Calculations on Cu2O (Pn-3m) with r2SCAN+rVV10 yield a maximum M2 (longitudinal acoustic mode) of 32.32 10⁻¹⁵ s³/kg, a largest Brillouin scattering figure of merit n⁷p²/ρv of 1351 10⁻⁹ m² s/kg, a pressure dependence of the mean index of refraction d⟨n⟩/dP of 11.74 10⁻³ per GPa and a largest stress-optical coefficient of 127.09 per TPa.